Relaxed structures from a DFT study of an O vacancy near the interface of amorphous ZrO2 on amorphous Al2O3

They can include metastable forms and reference structures, such as a clean host or a free molecule. Learned potentials proposed many of the starting structures, and made any amorphous part.

A periodic cell (Al52O157Zr40, charge +1, net moment 1 μB), relaxed in r2SCAN:
249
Lattice="11 0 0 0 11 0 0 0 23.5601" pbc="T T T"
O 0.674 4.55 0.109
Zr 10.986 6.603 0.139
Zr 1.08 9.513 0.344
Zr 4.568 2.257 0.437
O 2.272 0.19 0.518
O 9.562 3.125 0.502
O 3.807 5.384 0.489
O 6.992 7.219 0.54
Zr 8.081 1.807 0.778
O 9.94 8.279 0.953
Zr 7.945 8.919 0.971
Zr 4.413 10.018 1.047
O 1.369 7.641 1.449
O 4.307 7.747 1.44
O 8.514 10.95 1.393
O 0.794 1.965 1.622
O 7.402 4.945 1.593
O 6.238 9.804 1.739
Zr 5.353 5.758 1.923
O 4.304 1.039 1.994
O 4.955 3.648 2.043
Zr 10.963 3.83 2.144
O 10.158 5.844 2.079
O 0.566 9.964 2.282
O 6.927 1.625 2.57
O 3.156 9.834 2.643
Zr 1.989 0.619 2.741
Zr 10.597 8.133 2.935
O 1.616 4.328 3.01
O 8.469 8.944 3.053
Zr 2.929 7.882 3.23
Zr 8.291 5.349 3.387
O 3.911 6.102 3.383
O 6.638 6.688 3.377
Zr 7.421 10.783 3.384
Zr 5.167 2.349 3.612
O 9.504 3.62 3.612
O 1.183 7.023 3.977
O 3.256 1.6 4.093
O 9.028 0.723 4.239
O 6.94 3.935 4.223
O 9.405 6.979 4.349
O 6.075 9.602 4.446
O 0.948 0.758 4.471
Zr 2.665 4.901 4.585
O 4.399 3.865 4.756
O 10.951 9.03 4.836
Zr 7.467 7.956 4.856
Zr 8.335 2.517 5.049
O 3.422 8.405 5.087
O 6.467 1.487 5.179
Zr 10.388 10.829 5.535
O 1.7 3.366 5.594
O 7.522 5.996 5.724
O 8.516 9.593 5.686
Zr 0.111 7.153 5.811
Zr 2.347 1.408 5.963
Zr 5.828 4.745 6.025
Zr 4.777 9.429 6.126
O 1.694 5.852 6.171
O 4.182 0.402 6.258
O 10.049 1.974 6.323
O 10.214 5.393 6.434
O 4.212 5.928 6.506
O 6.465 8.281 6.615
O 7.742 3.512 6.721
O 1.351 10.84 6.765
O 4.871 3.223 7.229
Zr 0.71 4.121 7.215
Zr 5.791 1.363 7.433
O 1.038 8.019 7.427
Zr 8.45 5.346 7.56
Zr 7.876 9.536 7.625
O 9.974 10.426 7.579
O 7.818 0.765 7.65
Zr 2.896 6.848 7.75
O 1.652 2.368 7.894
O 8.975 7.548 7.859
O 5.858 10.299 7.926
O 6.408 5.259 8.037
O 3.736 8.72 7.962
Zr 9.536 1.601 8.273
O 9.963 3.747 8.425
Zr 0.808 9.843 8.42
O 1.542 5.386 8.59
O 4.028 0.953 8.835
Zr 5.08 4.152 9.065
O 6.215 2.381 9.245
O 4.125 6.024 9.433
O 0.086 0.745 9.455
Zr 4.385 10.004 9.528
O 8.601 5.628 9.607
O 8.512 9.504 9.626
Zr 2.345 1.731 9.728
O 2.256 10.379 9.823
O 3.157 3.648 9.893
Zr 9.479 7.551 9.914
O 0.106 8.762 10.088
O 5.877 8.463 10.172
O 9.067 2.182 10.259
O 2.3 7.374 10.262
Zr 9.588 4.156 10.564
Zr 2.036 5.331 10.575
O 5.918 10.948 10.667
O 0.636 3.685 10.765
O 5.669 4.009 11.108
O 10.663 6.081 11.086
Zr 4.554 7.209 11.064
Zr 5.762 1.869 11.18
Zr 7.345 9.654 11.249
Zr 10.315 0.798 11.403
O 3.845 1.569 11.425
O 3.742 9.054 11.431
O 1.427 1.43 11.636
O 8.486 7.855 11.614
Zr 1.631 8.948 11.562
O 8.381 0.303 12.097
O 8.336 4.349 12.22
O 3.295 5.893 12.199
O 6.248 6.511 12.23
Al 6.594 4.784 12.325
Al 0.907 3.064 12.437
O 10.967 10.16 12.375
Al 2.839 1.19 12.856
O 10.422 2.206 12.895
Al 10.787 6.258 12.869
O 1.183 7.396 12.936
O 6.555 1.991 13.043
Al 7.606 7.333 13.107
O 0.717 4.745 13.184
O 7.022 9.075 13.209
O 2.194 10.469 13.328
O 2.28 2.841 13.565
Al 8.165 1.169 13.68
O 9.112 6.288 13.712
O 4.325 0.58 13.794
Al 2.733 6.588 13.774
O 6.632 4.551 14.084
O 3.571 8.163 14.104
Al 0.39 10.558 14.13
Al 8.425 4.455 14.198
Al 3.606 9.989 14.402
Al 5.657 1.447 14.475
O 8.617 2.717 14.538
O 9.574 0.279 14.58
O 4.411 5.816 14.677
Al 1.536 4.096 14.832
O 7.005 0.338 14.895
O 6.754 7.373 14.938
Al 6.892 9.526 14.908
O 0.834 1.111 15.067
Al 10.262 2.129 15.062
O 0.413 9.147 15.113
Al 4.858 7.494 15.18
Al 5.392 4.537 15.337
O 1.974 5.831 15.252
O 10.81 3.91 15.453
O 5.184 9.405 15.487
O 5.24 2.715 15.665
O 8.438 9.128 15.841
O 3.131 10.838 15.917
O 8.352 5.172 15.994
Al 8.102 7.125 16.098
Al 2.162 1.314 16.196
O 2.326 3.164 16.171
Al 10.355 8.664 16.316
O 9.85 7.02 16.438
Al 9.075 10.887 16.356
Al 10.248 5.202 16.639
O 9.75 1.58 16.689
O 4.122 7.305 16.837
Al 2.362 6.243 16.997
O 5.789 4.913 17.077
Al 4.272 10.263 17.195
Al 5.497 2.315 17.445
O 10.258 10.001 17.48
Al 7.562 4.705 17.567
O 0.713 5.68 17.56
O 7.931 0.219 17.729
O 5.322 0.619 17.688
O 7.184 2.914 17.693
O 7.229 7.12 17.654
O 2.473 1.495 17.905
Al 8.574 1.878 17.87
Al 2.487 3.327 17.969
Al 5.473 7.565 17.983
O 9.547 4.438 18.14
O 3.147 5.078 18.075
O 5.437 9.274 18.17
O 2.851 9.997 18.335
O 4.366 3.099 18.612
Al 4.837 4.911 18.658
Al 6.704 10.415 18.738
Al 2.062 8.549 18.832
O 1.061 3.543 19.074
Al 0.112 5.09 19.223
Al 10.572 10.421 19.206
O 7.545 5.182 19.297
O 5.149 6.553 19.341
Al 2.583 0.478 19.419
O 9.195 2.151 19.447
Al 7.944 7.06 19.411
O 0.49 8.943 19.546
O 7.588 8.984 19.533
O 9.651 6.892 19.648
O 0.768 0.612 19.673
Al 8.753 3.936 19.856
O 1.054 6.27 20.214
O 6.63 0.489 20.253
Al 0.849 2.294 20.331
O 2.897 7.996 20.263
O 2.617 2.015 20.434
O 5.243 4.429 20.46
O 9.392 10.789 20.475
Al 3.847 3.22 20.616
Al 10.927 7.608 20.555
Al 8.205 1.31 20.713
O 3.67 10.679 20.71
O 10.214 4.327 20.763
Al 2.619 6.353 21.043
O 7.739 3.066 21.05
Al 5.701 6.103 21.115
O 7.16 7.102 21.068
Al 7.177 8.843 21.245
Al 5.198 0.339 21.424
O 2.878 4.566 21.356
Al 3.895 8.958 21.372
O 4.954 2.245 21.613
O 5.589 9.441 21.64
Al 6.282 3.487 21.834
O 4.321 6.975 21.894
O 0.356 2.429 22.061
O 0.068 8.137 22.247
Al 9.494 10.619 22.227
O 8.44 1.016 22.46
Al 10.297 3.89 22.549
O 6.403 5.116 22.511
O 8.313 9.325 22.512
O 1.97 6.435 22.755
O 9.356 5.548 22.942
O 0.012 10.97 23.007
Al 2.446 4.575 23.137
O 3.113 8.929 23.065
O 5.033 0.369 23.212
Al 1.201 1.559 23.445
O 2.696 2.801 23.43
O 6.503 2.73 23.494
Al 7.7 5.703 23.543
Al 3.479 7.117 23.527

A periodic cell (Al52O157Zr40, charge +1, net moment 1 μB), relaxed in r2SCAN:
249
Lattice="11 0 0 0 11 0 0 0 23.5601" pbc="T T T"
O 0.686 4.544 0.108
Zr 10.995 6.587 0.162
Zr 1.075 9.51 0.337
Zr 4.577 2.265 0.439
O 2.275 0.182 0.51
O 9.576 3.12 0.501
O 3.811 5.387 0.483
O 6.993 7.217 0.541
Zr 8.083 1.817 0.792
O 9.925 8.257 0.966
Zr 7.943 8.916 0.981
Zr 4.406 10.022 1.039
O 1.375 7.641 1.445
O 4.308 7.752 1.432
O 8.51 10.951 1.384
O 0.804 1.96 1.62
O 7.414 4.942 1.594
O 6.23 9.805 1.739
Zr 5.361 5.759 1.919
O 4.302 1.042 1.991
O 4.959 3.653 2.043
Zr 10.966 3.819 2.148
O 10.169 5.827 2.079
O 0.561 9.961 2.274
O 6.924 1.629 2.57
O 3.157 9.833 2.64
Zr 1.987 0.613 2.744
Zr 10.598 8.136 2.937
O 1.625 4.322 2.997
O 8.463 8.95 3.061
Zr 2.933 7.88 3.228
Zr 8.293 5.341 3.397
O 3.914 6.102 3.375
O 6.641 6.68 3.377
Zr 7.401 10.782 3.379
Zr 5.161 2.349 3.616
O 9.503 3.604 3.612
O 1.187 7.016 3.965
O 3.252 1.597 4.094
O 6.943 3.931 4.228
O 9.008 0.695 4.253
O 9.411 6.973 4.343
O 0.943 0.744 4.468
O 6.08 9.6 4.458
Zr 2.667 4.893 4.575
O 4.402 3.867 4.754
O 10.965 9.026 4.828
Zr 7.469 7.952 4.867
Zr 8.331 2.504 5.052
O 3.421 8.399 5.085
O 6.453 1.483 5.17
Zr 10.382 10.812 5.543
O 1.692 3.36 5.58
O 7.534 5.99 5.726
O 8.539 9.54 5.715
Zr 0.121 7.145 5.8
Zr 2.336 1.4 5.964
Zr 5.836 4.745 6.025
Zr 4.772 9.418 6.134
O 1.699 5.846 6.158
O 4.174 0.392 6.258
O 10.053 1.964 6.307
O 10.215 5.405 6.447
O 4.218 5.926 6.505
O 6.455 8.271 6.621
O 7.753 3.502 6.723
O 1.338 10.832 6.767
O 4.879 3.219 7.22
Zr 0.709 4.114 7.209
Zr 5.78 1.351 7.427
O 1.029 8.009 7.423
O 7.807 0.75 7.615
Zr 8.456 5.334 7.583
Zr 7.869 9.514 7.649
O 9.965 10.413 7.588
Zr 2.896 6.84 7.742
O 1.662 2.365 7.879
O 8.937 7.531 7.915
O 5.85 10.288 7.937
O 6.413 5.258 8.034
O 3.723 8.716 7.959
Zr 9.522 1.591 8.255
O 9.972 3.731 8.42
Zr 0.8 9.828 8.424
O 1.546 5.381 8.574
O 4.013 0.939 8.834
Zr 5.08 4.15 9.058
O 6.205 2.367 9.234
O 0.091 0.75 9.427
O 4.12 6.022 9.429
Zr 4.372 9.994 9.532
O 8.604 5.587 9.633
Zr 2.331 1.728 9.726
O 8.505 9.513 9.654
O 2.245 10.363 9.83
O 3.164 3.643 9.867
Zr 9.458 7.528 9.955
O 0.083 8.768 10.102
O 9.027 2.146 10.217
O 5.869 8.449 10.163
O 2.282 7.366 10.263
Zr 9.589 4.101 10.584
Zr 2.038 5.32 10.556
O 0.659 3.675 10.741
O 5.892 10.936 10.688
O 5.679 4.015 11.091
O 10.669 6.071 11.085
Zr 4.562 7.194 11.066
Zr 5.752 1.869 11.162
Zr 7.322 9.643 11.27
Zr 10.289 0.73 11.363
O 3.826 1.588 11.412
O 3.737 9.036 11.433
O 1.402 1.396 11.63
O 8.459 7.85 11.649
Zr 1.624 8.935 11.564
O 8.365 0.271 12.118
O 8.353 4.341 12.228
O 3.285 5.873 12.194
O 6.237 6.487 12.239
Al 6.614 4.76 12.327
Al 0.859 3.03 12.414
O 10.96 10.133 12.412
O 10.315 2.214 12.723
Al 2.823 1.185 12.836
Al 10.776 6.24 12.867
O 1.177 7.38 12.95
O 6.585 2.066 12.999
O 0.645 4.699 13.197
Al 7.57 7.321 13.156
O 6.94 9.062 13.219
O 2.196 10.47 13.328
O 2.247 2.831 13.536
Al 8.218 1.205 13.678
O 9.121 6.284 13.712
O 4.327 0.604 13.77
Al 2.74 6.592 13.751
O 6.667 4.556 14.096
O 3.581 8.16 14.094
Al 8.461 4.483 14.225
Al 0.385 10.556 14.154
Al 5.657 1.514 14.41
Al 3.608 9.999 14.39
O 9.594 0.267 14.614
O 8.687 2.731 14.578
O 4.41 5.819 14.691
O 6.979 0.416 14.834
Al 1.531 4.07 14.804
O 6.756 7.308 14.948
Al 6.833 9.64 14.881
O 0.844 1.145 15.054
Al 10.272 2.119 15.211
O 1.978 5.81 15.205
Al 4.881 7.498 15.164
O 0.501 9.197 15.21
Al 5.423 4.561 15.331
O 10.857 3.888 15.534
O 5.158 9.417 15.488
O 5.246 2.743 15.641
O 8.246 9.192 15.863
O 3.14 10.858 15.904
O 8.443 5.184 16.006
O 2.378 3.178 16.148
Al 8.15 7.356 16.125
Al 2.188 1.337 16.176
Al 9.154 10.717 16.391
O 9.896 7.108 16.453
Al 10.271 5.261 16.637
Al 10.937 8.503 16.629
O 9.832 1.464 16.779
O 4.079 7.313 16.836
Al 2.459 6.182 16.911
O 5.822 4.933 17.065
Al 4.282 10.284 17.178
Al 5.539 2.32 17.406
Al 7.594 4.735 17.524
O 0.784 5.781 17.533
O 7.235 2.918 17.623
O 10.31 9.887 17.564
O 7.965 0.162 17.737
O 5.356 0.625 17.661
O 7.236 7.152 17.656
O 2.502 1.508 17.889
Al 8.569 1.816 17.855
Al 2.547 3.326 17.951
Al 5.471 7.572 17.978
O 3.2 5.074 18.055
O 9.656 4.505 18.174
O 5.416 9.279 18.173
O 2.849 10.03 18.325
O 4.419 3.098 18.592
Al 4.893 4.904 18.655
Al 6.704 10.41 18.735
Al 2.042 8.63 18.888
O 1.126 3.578 19.051
Al 0.167 5.105 19.199
O 7.581 5.183 19.258
O 5.173 6.551 19.333
Al 10.577 10.454 19.262
Al 2.593 0.512 19.415
O 9.171 2.17 19.426
Al 7.945 7.08 19.403
O 7.575 8.996 19.548
O 0.775 0.664 19.661
O 9.651 6.965 19.662
O 0.523 9.01 19.684
Al 8.799 3.954 19.836
O 6.63 0.512 20.241
O 1.067 6.307 20.201
O 2.948 7.985 20.218
Al 0.873 2.345 20.328
O 2.642 2.039 20.423
O 5.272 4.434 20.456
O 9.387 10.827 20.501
Al 3.877 3.233 20.618
Al 10.924 7.62 20.6
Al 8.202 1.339 20.716
O 3.674 10.686 20.702
O 10.272 4.318 20.753
Al 2.634 6.358 21.036
O 7.785 3.109 21.07
Al 5.708 6.108 21.122
O 7.168 7.098 21.067
O 2.895 4.574 21.345
Al 7.181 8.839 21.256
Al 5.207 0.349 21.421
Al 3.909 8.961 21.365
O 4.978 2.256 21.613
O 5.596 9.449 21.64
Al 6.31 3.496 21.843
O 4.325 6.982 21.888
O 0.375 2.429 22.06
O 0.079 8.133 22.289
Al 9.472 10.645 22.254
O 8.409 1.032 22.467
Al 10.308 3.887 22.546
O 6.4 5.124 22.523
O 8.317 9.327 22.52
O 1.976 6.431 22.744
O 9.363 5.541 22.933
O 3.112 8.927 23.048
O 0.002 10.977 23.017
Al 2.455 4.575 23.131
O 5.031 0.376 23.207
Al 1.21 1.557 23.444
O 2.707 2.801 23.42
O 6.511 2.742 23.501
Al 7.71 5.702 23.546
Al 3.478 7.118 23.525

A periodic cell (Al52O157Zr40, charge +2), relaxed in r2SCAN:
249
Lattice="11 0 0 0 11 0 0 0 23.5601" pbc="T T T"
Al 7.727 5.707 0.004
Al 3.426 7.129 0.031
O 0.691 4.546 0.124
Zr 0.001 6.6 0.16
Zr 4.585 2.252 0.443
Zr 1.08 9.515 0.371
O 2.274 0.188 0.548
O 9.58 3.131 0.51
O 3.781 5.396 0.52
O 7.05 7.241 0.533
Zr 8.105 1.81 0.806
O 9.995 8.306 0.961
Zr 7.983 8.942 0.975
Zr 4.436 10.019 1.084
O 1.45 7.624 1.417
O 8.562 10.96 1.397
O 4.332 7.757 1.461
O 0.808 1.972 1.632
O 7.413 4.949 1.604
O 6.276 9.829 1.737
Zr 5.353 5.756 1.933
O 4.329 1.038 2.003
O 4.965 3.647 2.043
O 10.175 5.868 2.08
Zr 10.979 3.831 2.157
O 0.598 9.942 2.315
O 6.946 1.616 2.581
O 3.187 9.841 2.683
Zr 2.004 0.621 2.756
O 1.626 4.339 3.021
Zr 10.595 8.127 2.957
O 8.482 8.94 3.055
Zr 2.939 7.888 3.254
Zr 8.29 5.347 3.402
O 3.918 6.104 3.394
O 6.635 6.687 3.378
Zr 7.436 10.777 3.421
Zr 5.184 2.342 3.613
O 9.511 3.63 3.616
O 1.178 7.044 3.978
O 3.269 1.599 4.097
O 9.058 0.743 4.217
O 6.941 3.926 4.223
O 9.399 6.977 4.36
O 6.056 9.578 4.434
O 0.958 0.763 4.478
Zr 2.681 4.898 4.598
O 4.408 3.853 4.755
Zr 7.459 7.952 4.855
O 10.927 9.026 4.861
Zr 8.344 2.517 5.045
O 3.411 8.381 5.125
O 6.49 1.457 5.168
Zr 10.392 10.84 5.526
O 1.709 3.361 5.596
O 7.518 5.986 5.715
O 8.474 9.643 5.652
Zr 0.098 7.148 5.826
Zr 2.359 1.407 5.969
Zr 5.828 4.732 6.023
Zr 4.779 9.423 6.128
O 1.682 5.848 6.165
O 4.193 0.397 6.253
O 10.05 1.98 6.324
O 10.206 5.377 6.424
O 4.199 5.905 6.493
O 6.471 8.275 6.617
O 7.731 3.504 6.72
O 1.358 10.841 6.765
O 4.867 3.211 7.229
Zr 0.703 4.114 7.205
Zr 5.793 1.356 7.432
O 1.042 8.013 7.43
Zr 8.444 5.339 7.552
Zr 7.876 9.543 7.611
O 9.968 10.418 7.562
O 7.816 0.763 7.658
Zr 2.896 6.843 7.732
O 8.993 7.547 7.832
O 1.642 2.363 7.893
O 5.859 10.292 7.927
O 6.399 5.256 8.032
O 3.743 8.708 7.97
Zr 9.532 1.601 8.272
O 9.95 3.746 8.421
Zr 0.799 9.839 8.404
O 1.537 5.383 8.581
O 4.018 0.941 8.824
Zr 5.079 4.145 9.062
O 6.208 2.372 9.246
O 0.073 0.732 9.447
O 4.111 6.014 9.431
Zr 4.381 9.998 9.526
O 8.585 5.63 9.597
O 8.503 9.495 9.617
Zr 2.341 1.724 9.716
O 2.247 10.364 9.822
O 3.156 3.639 9.89
Zr 9.468 7.547 9.898
O 0.096 8.758 10.076
O 5.87 8.454 10.177
O 9.059 2.177 10.259
O 2.293 7.364 10.277
Zr 9.579 4.155 10.548
Zr 2.035 5.315 10.554
O 0.63 3.671 10.739
O 5.915 10.942 10.664
O 5.667 4.002 11.108
O 10.651 6.073 11.063
Zr 4.544 7.203 11.057
Zr 5.769 1.863 11.18
Zr 7.339 9.645 11.243
Zr 10.302 0.781 11.393
O 3.849 1.561 11.417
O 3.735 9.048 11.438
Zr 1.62 8.958 11.529
O 1.422 1.415 11.62
O 8.479 7.847 11.608
O 8.372 0.293 12.099
O 8.336 4.349 12.22
O 3.293 5.886 12.212
O 6.233 6.503 12.242
Al 6.593 4.778 12.322
Al 0.889 3.044 12.405
O 10.956 10.15 12.379
Al 2.837 1.18 12.836
Al 10.761 6.244 12.842
O 10.415 2.182 12.891
O 1.146 7.396 12.924
O 6.56 1.987 13.051
Al 7.597 7.329 13.098
O 0.673 4.719 13.154
O 7.01 9.067 13.209
O 2.184 10.47 13.325
O 2.267 2.829 13.539
Al 8.171 1.169 13.679
O 9.101 6.288 13.715
Al 2.663 6.628 13.713
O 4.324 0.569 13.792
O 6.636 4.552 14.087
O 3.554 8.152 14.117
Al 0.386 10.556 14.128
Al 8.431 4.458 14.191
Al 3.586 9.986 14.388
Al 5.661 1.433 14.473
O 8.626 2.722 14.545
O 9.575 0.279 14.589
Al 1.533 4.059 14.774
O 4.413 5.804 14.809
O 7.005 0.322 14.903
Al 6.886 9.506 14.909
O 6.736 7.386 14.954
O 0.835 1.117 15.07
Al 10.265 2.135 15.071
O 0.426 9.152 15.13
O 1.968 5.789 15.155
Al 4.832 7.493 15.201
Al 5.426 4.514 15.359
O 10.835 3.923 15.472
O 5.174 9.381 15.526
O 5.26 2.697 15.68
O 8.441 9.132 15.84
O 3.133 10.832 15.91
O 8.367 5.178 16.005
Al 8.082 7.116 16.112
Al 2.177 1.317 16.176
O 2.346 3.172 16.152
Al 10.309 8.688 16.289
Al 9.062 10.9 16.352
O 9.837 7.038 16.455
Al 10.323 5.261 16.632
O 9.757 1.583 16.697
Al 2.522 6.069 16.834
O 3.97 7.34 16.889
O 5.816 4.911 17.094
Al 4.288 10.251 17.166
Al 5.534 2.29 17.45
Al 7.577 4.693 17.547
O 0.848 5.839 17.517
O 10.255 10.008 17.482
O 7.935 0.219 17.743
O 5.341 0.595 17.683
O 7.216 2.913 17.679
O 7.177 7.153 17.655
O 2.532 1.494 17.884
Al 8.586 1.867 17.883
Al 2.557 3.302 17.956
O 3.229 5.022 18.035
Al 5.413 7.562 18.015
O 9.693 4.516 18.157
O 5.396 9.267 18.21
O 2.82 10.013 18.299
O 4.428 3.067 18.642
Al 4.904 4.876 18.69
Al 6.694 10.419 18.75
O 1.136 3.57 19.044
Al 2.067 8.769 19.122
Al 0.206 5.115 19.185
Al 10.549 10.478 19.194
O 7.597 5.182 19.255
Al 2.616 0.536 19.417
O 9.219 2.192 19.443
O 5.124 6.534 19.363
Al 7.932 7.079 19.393
O 7.593 9.004 19.537
O 0.791 0.641 19.644
O 0.448 8.978 19.595
O 9.635 6.932 19.658
Al 8.831 3.984 19.859
O 6.641 0.526 20.247
O 1.103 6.341 20.164
Al 0.863 2.337 20.329
O 2.972 7.997 20.305
O 2.638 2.036 20.436
O 5.289 4.429 20.485
O 9.399 10.842 20.477
Al 3.885 3.223 20.639
Al 10.897 7.598 20.589
Al 8.219 1.352 20.724
O 3.684 10.662 20.69
O 10.312 4.343 20.757
O 7.153 7.101 21.049
O 7.808 3.124 21.076
Al 2.643 6.347 21.068
Al 5.699 6.108 21.166
Al 7.213 8.842 21.254
Al 5.218 0.349 21.427
O 2.904 4.571 21.356
Al 3.959 8.948 21.45
O 4.991 2.247 21.62
O 5.634 9.463 21.65
Al 6.329 3.493 21.86
O 4.332 6.99 21.947
O 0.375 2.429 22.063
Al 9.505 10.651 22.233
O 0.085 8.128 22.258
O 8.436 1.032 22.468
O 6.41 5.124 22.549
O 8.359 9.328 22.503
Al 10.319 3.893 22.558
O 1.964 6.422 22.74
O 9.375 5.544 22.933
O 0.031 10.978 23.004
O 3.121 8.938 23.089
O 5.003 0.359 23.208
Al 2.456 4.568 23.15
O 2.715 2.795 23.422
Al 1.211 1.556 23.456
O 6.522 2.721 23.506

A periodic cell (Al52O157Zr40), relaxed in r2SCAN:
249
Lattice="11 0 0 0 11 0 0 0 23.5601" pbc="T T T"
O 0.681 4.533 0.095
Zr 10.995 6.573 0.149
Zr 1.085 9.494 0.312
Zr 4.571 2.261 0.432
O 2.283 0.172 0.491
O 9.569 3.109 0.497
O 3.823 5.373 0.466
O 6.964 7.199 0.546
Zr 8.071 1.811 0.777
O 9.896 8.222 0.967
Zr 7.928 8.894 0.982
Zr 4.396 10.011 1.006
O 1.354 7.635 1.445
O 4.297 7.742 1.413
O 8.485 10.941 1.384
O 0.801 1.942 1.613
O 7.415 4.936 1.587
O 6.21 9.784 1.736
Zr 5.366 5.757 1.906
O 4.295 1.039 1.984
O 4.958 3.652 2.041
Zr 10.957 3.805 2.138
O 10.173 5.801 2.079
O 0.558 9.955 2.251
O 6.92 1.636 2.567
O 3.153 9.824 2.616
Zr 1.985 0.602 2.733
Zr 10.603 8.13 2.923
O 1.626 4.304 2.98
O 8.458 8.948 3.063
Zr 2.936 7.875 3.212
Zr 8.297 5.336 3.391
O 3.916 6.099 3.365
O 6.648 6.673 3.377
Zr 7.387 10.779 3.35
Zr 5.152 2.355 3.616
O 9.499 3.585 3.605
O 1.199 6.996 3.955
O 3.245 1.6 4.088
O 6.947 3.935 4.233
O 8.98 0.665 4.272
O 9.424 6.965 4.333
O 0.939 0.731 4.457
O 6.1 9.612 4.47
Zr 2.656 4.888 4.555
O 4.399 3.879 4.755
O 10.988 9.024 4.806
Zr 7.482 7.948 4.873
Zr 8.323 2.494 5.053
O 3.434 8.413 5.063
O 6.431 1.505 5.176
Zr 10.38 10.797 5.546
O 1.682 3.365 5.573
O 7.549 5.992 5.735
O 8.581 9.483 5.746
Zr 0.14 7.147 5.789
Zr 2.323 1.4 5.958
Zr 5.845 4.757 6.031
Zr 4.775 9.425 6.137
O 1.724 5.854 6.154
O 4.164 0.397 6.262
O 10.056 1.949 6.286
O 10.234 5.423 6.464
O 4.247 5.952 6.525
O 6.454 8.275 6.623
O 7.78 3.498 6.73
O 1.327 10.833 6.764
O 4.893 3.236 7.222
Zr 0.73 4.126 7.223
Zr 5.774 1.358 7.432
O 1.032 8.019 7.416
O 7.801 0.748 7.587
Zr 8.477 5.327 7.606
O 9.964 10.42 7.599
Zr 2.909 6.853 7.75
Zr 7.87 9.507 7.666
O 1.683 2.369 7.871
O 5.849 10.294 7.942
O 6.435 5.262 8.039
O 8.917 7.52 7.954
O 3.72 8.735 7.954
Zr 9.516 1.598 8.232
O 10.007 3.724 8.419
Zr 0.8 9.832 8.435
O 1.568 5.399 8.573
O 4.016 0.953 8.841
Zr 5.09 4.167 9.065
O 6.201 2.375 9.239
O 0.09 0.776 9.421
O 4.135 6.042 9.444
Zr 4.37 10.009 9.538
Zr 2.329 1.748 9.737
O 8.634 5.556 9.655
O 8.507 9.525 9.663
O 2.241 10.385 9.828
O 3.181 3.657 9.859
Zr 9.463 7.514 9.98
O 0.081 8.774 10.106
O 8.987 2.146 10.173
O 5.869 8.467 10.167
O 2.289 7.392 10.256
Zr 9.605 4.059 10.632
Zr 2.052 5.349 10.564
O 0.703 3.701 10.72
O 5.889 10.95 10.695
O 5.676 4.029 11.098
O 10.686 6.083 11.103
Zr 4.564 7.218 11.087
Zr 5.738 1.883 11.168
Zr 10.279 0.76 11.344
Zr 7.324 9.658 11.278
O 3.81 1.599 11.415
O 3.736 9.06 11.435
O 1.39 1.409 11.647
Zr 1.621 8.951 11.586
O 8.456 7.86 11.658
O 8.361 0.297 12.114
O 8.337 4.366 12.233
O 3.28 5.901 12.201
O 6.237 6.508 12.247
Al 6.604 4.779 12.339
Al 0.879 3.069 12.405
O 10.958 10.167 12.397
O 10.262 2.362 12.55
Al 2.811 1.198 12.85
Al 10.791 6.266 12.887
O 6.57 2.082 13.001
O 1.187 7.412 12.961
O 0.676 4.733 13.202
Al 7.575 7.336 13.176
O 6.948 9.082 13.223
O 2.194 10.47 13.331
O 2.251 2.854 13.536
Al 8.199 1.213 13.686
O 9.131 6.296 13.715
O 4.316 0.623 13.768
Al 2.765 6.595 13.797
O 6.664 4.563 14.103
O 3.6 8.176 14.099
Al 0.372 10.569 14.148
Al 8.46 4.493 14.227
Al 5.641 1.53 14.417
Al 3.616 10.01 14.4
O 9.597 0.306 14.592
O 8.705 2.735 14.554
O 4.411 5.832 14.653
O 6.968 0.437 14.827
Al 1.526 4.107 14.83
O 6.786 7.317 14.95
Al 6.844 9.662 14.89
O 0.846 1.168 15.027
Al 10.266 2.119 15.242
Al 4.907 7.508 15.174
O 0.405 9.236 15.214
Al 5.41 4.582 15.337
O 1.962 5.852 15.254
O 10.838 3.879 15.51
O 5.168 9.457 15.473
O 5.228 2.764 15.637
O 8.26 9.2 15.85
O 3.135 10.874 15.907
O 8.436 5.179 16
O 2.363 3.188 16.148
Al 8.211 7.372 16.126
Al 2.178 1.348 16.183
Al 9.232 10.661 16.404
O 9.952 7.094 16.453
Al 10.235 5.226 16.644
Al 0.118 8.437 16.685
O 9.854 1.44 16.797
O 4.209 7.325 16.824
Al 2.291 6.326 17.02
O 5.823 4.92 17.072
Al 4.292 10.291 17.183
Al 5.513 2.35 17.409
Al 7.604 4.73 17.545
O 7.224 2.903 17.632
O 0.711 5.59 17.565
O 10.351 9.841 17.586
O 7.986 0.133 17.725
O 5.342 0.656 17.66
O 7.297 7.14 17.659
Al 8.564 1.793 17.848
O 2.46 1.531 17.898
Al 2.487 3.376 17.946
Al 5.537 7.591 17.965
O 3.148 5.143 18.069
O 9.557 4.438 18.163
O 5.458 9.3 18.161
O 2.877 10.027 18.33
O 4.366 3.135 18.581
Al 4.846 4.951 18.629
Al 2.036 8.561 18.747
Al 6.739 10.396 18.738
O 1.095 3.547 19.102
Al 0.112 5.065 19.225
O 7.558 5.179 19.294
O 5.218 6.573 19.326
Al 10.601 10.404 19.276
Al 2.59 0.485 19.401
O 9.153 2.133 19.43
Al 7.963 7.057 19.419
O 7.584 8.972 19.561
O 0.777 0.632 19.68
O 9.67 6.932 19.665
O 0.571 8.993 19.709
Al 8.752 3.913 19.834
O 6.633 0.48 20.249
O 1.041 6.248 20.231
O 2.932 7.953 20.164
Al 0.889 2.295 20.341
O 2.65 2.002 20.439
O 5.256 4.435 20.439
O 9.392 10.792 20.506
Al 3.871 3.221 20.579
Al 10.953 7.609 20.586
Al 8.199 1.307 20.715
O 3.673 10.668 20.702
O 10.208 4.302 20.761
Al 2.629 6.34 21.002
O 7.75 3.066 21.063
Al 5.722 6.099 21.093
O 7.191 7.086 21.097
O 2.893 4.555 21.337
Al 7.172 8.827 21.263
Al 3.89 8.934 21.31
Al 5.196 0.33 21.412
O 4.966 2.247 21.598
O 5.58 9.425 21.644
Al 6.284 3.488 21.824
O 4.326 6.968 21.858
O 0.369 2.417 22.062
O 0.076 8.123 22.293
Al 9.473 10.621 22.253
O 8.418 1.015 22.468
Al 10.297 3.876 22.537
O 6.395 5.111 22.509
O 8.302 9.319 22.533
O 1.983 6.42 22.737
O 9.357 5.534 22.942
O 3.108 8.911 23.024
O -0.001 10.963 23.021
Al 2.455 4.568 23.113
O 5.047 0.376 23.203
Al 1.211 1.547 23.438
O 2.7 2.796 23.426
O 6.503 2.739 23.493
Al 7.699 5.696 23.53
Al 3.497 7.103 23.489
